Computed values

tetragonal GaVO4 (I-4) | MS0 | onset of strong absorption (10 per μm): 4.234 eV | reflectance at 589 nm: 8.141 % | refractive index at 589 nm: 1.798 | extinction coefficient at 589 nm: 0.000 | refractive index at 193 nm: 1.091 | extinction coefficient at 193 nm: 1.608
orthorhombic Hf2Al3 (Fdd2) | HSE06 (remark: doubtful: it includes the strain energy of another functional's geometry) | formation energy: -0.49 eV/atom